DFT results

* CaYNi2As2 in P6_3/mmc, #194, substitutional Mn on the Ni site (MnNi), 1 in 12: HSE06 substitution energy E_sub 0.8 eV
* lead tetroxide in Pbam, #55, substitutional Pd on the Pb site (PdPb) (site 1 of 2), 1 in 12: PBEsol substitution energy E_sub 1.4 eV
* Ca2Pd3AuAl4 in P-4m2, #115, substitutional Na on the Ca site (NaCa), 1 in 8: r2SCAN+SOC (remark: doubtful: it includes the strain energy of another functional's geometry) substitution energy E_sub 1.4 eV
* perovskite YTiO3, substitutional Ge on the O site (GeO) (4-fold site), 1 in 24: HSE06 (remark: doubtful: it includes the strain energy of another functional's geometry) substitution energy E_sub 9.3 eV
* HfGe2SiO8 in C2/m, Sb substituting for Ge, 1 in 4: HSE06 (remark: doubtful: it includes the strain energy of another functional's geometry) substitution energy E_sub 3.2 eV
* delafossite YCuO2 in R-3m, #166, substitutional Rh on the Cu site (RhCu), 1 in 7: HSE06 substitution energy E_sub 1.5 eV
* Nb6PtAl in Pm-3, #200, substitutional Ga on the Al site (GaAl), 1 in 4: PBEsol substitution energy E_sub -0.1 eV
* ordered CaPtIn1.5Ga0.5 in Cm, #8, substitutional Y on the Ca site (YCa) (next to 3 Ga, 7 In and 3 Pt), 1 in 8: PET-OMAD-S (machine-learned potential) substitution energy E_sub -0.3 eV
* K2TlGaF6 in R-3, #148, substitutional H on the F site (HF), 1 in 18: r2SCAN+rVV10 substitution energy E_sub 4.4 eV
* HfTa2Ge2 in P4/mbm, #127, substitutional Sb on the Ge site (SbGe), 1 in 12: PET-MAD-S 1.6 (machine-learned potential) substitution energy E_sub 1.5 eV
* TiSnSe4 in P-3m1, Al substituting for Sn, 1 in 6: rVV10 substitution energy E_sub -0.9 eV
* D019 Ti3Sn in P6_3/mmc, #194, substitutional Au on the Sn site (AuSn), 1 in 6: LDA (remark: doubtful: it includes the strain energy of another functional's geometry) substitution energy E_sub 0.4 eV
* Ti2MoC3 in Pnma, #62, substitutional Sc on the Ti site (ScTi) (site 1 of 2), 1 in 16: PET-OMAD-S (machine-learned potential) substitution energy E_sub 0.6 eV
* GaAl5N5P in R3, #146, substitutional Ge on the Al site (GeAl) (site 1 of 3), 1 in 10: PBEsol substitution energy E_sub 3.5 eV
* V9Se8 in P1, #1, substitutional S on the Se site (S_Se) (site 2 of 8), 1 in 16: HSE06 substitution energy E_sub -0.6 eV
* SrGa2Al in Pnma, #62, substitutional Sn on the Al site (SnAl), 1 in 8: MACE-MPA-0 (machine-learned potential) substitution energy E_sub 0.0 eV
* Ti3C2O in C2/m, Mo substituting for Ti (site 1 of 2), 1 in 18: HSE06 substitution energy E_sub 2.3 eV
* SnAl4O7 in Pmn2_1, #31, substitutional Bi on the Sn site (BiSn), 1 in 4: PET-OMat-S (machine-learned potential) substitution energy E_sub 1.7 eV
* W2MoS4Se2 in P-6m2, #187, substitutional Cr on the Mo site (CrMo), 1 in 4: rVV10 substitution energy E_sub 0.6 eV
* YSc3In2N6 in C2, #5, substitutional Si on the N site (SiN) (site 1 of 3), 1 in 18: MS-PBEl (remark: doubtful: it includes the strain energy of another functional's geometry) substitution energy E_sub 5.2 eV
* LiAgGa2S4 in I-4, #82, substitutional Zn on the Ag site (ZnAg), 1 in 4: vdW-DF-C09 (remark: doubtful: it includes the strain energy of another functional's geometry) substitution energy E_sub 0.5 eV
* CaMg6Cu6 in C2/m, #12, substitutional Zn on the Cu site (ZnCu) (site 2 of 2), 1 in 12: optB88-vdW (remark: doubtful: it includes the strain energy of another functional's geometry) substitution energy E_sub -0.1 eV
* Sr3Cu2Ga7 in C2/m, #12, substitutional Zn on the Cu site (ZnCu), 1 in 6: PET-OMat-S (machine-learned potential) substitution energy E_sub 0.0 eV
* Hf2ZrS4Se2 in P3m1, #156, substitutional Sb on the Se site (SbSe) (next to 3 Hf), 1 in 8: r2SCAN+rVV10 (remark: doubtful: it includes the strain energy of another functional's geometry) substitution energy E_sub 2.8 eV